HSE06-D3(BJ)//r2SCAN+rVV10 predicts that the reaction La(CH3)2* + F* → La vacancy + LaF(CH3)2(g) at a top La atom (originally bonded to 9 F) on LaF3 (0001) (1.33 nm² cell) (remark: not checked against measurements) has an etch product desorption energy of 5.59 eV.

HSE06 gives La,Ta-codoped polar orthorhombic Hf0.5Zr0.5O2 (Pca2₁) with 6.25% La and 6.25% Ta on the cation sites (stress-free, one quasi-random Hf14Zr14La2Ta2O64 cell) (remark: not checked against measurements) a lattice constant a of 5.282 Å, a unit-cell edge b of 5.082 Å and a lattice constant c of 5.106 Å.

rev-vdW-DF2 gives the reaction Al(CH3)3* → Al(CH3)2* + CH3* on Al/Ni-terminated NiAl(110) precovered with 3.7 (Cp) per nm² (1.64 nm² cell) (remark: this method missed its lab check on clean surfaces' barriers; the barrier may be too high, as the path starts above the reactants' lowest state; the saddle has no imaginary mode on a rigid slab; the saddle is mainly another motion than the bond's breaking; it binds differently on the clean surface; the clean surface's cell may differ in width) a ΔΔE_TS (covered − clean, each vs. gas phase) of 1.35 eV.

transition-state theory on r2SCAN+rVV10 with PBEsol's prefactor gives a Ru monomer at a triangular-microfacet B step of Ru(0001) with every third edge atom replaced by Mg (remark: this method missed its lab check on barriers; the adatom is metastable, as it's lower once it enters or rearranges the surface; the program warned about an electronic state; functionals disagree on its spin; the slab's magnetism may be an artefact; the added element's arrangement is assumed; the prefactor is assumed, and may be tenfold off) a step-down rate per path via exchange with a step-edge atom at 25 °C of 1500 s⁻¹, a step-down rate per path via exchange with a step-edge atom at 100 °C of 110000 s⁻¹, a step-down rate per path via exchange with a step-edge atom at 250 °C of 1.6e+07 s⁻¹ and a step-down rate per path via exchange with a step-edge atom at 400 °C of 2.4e+08 s⁻¹.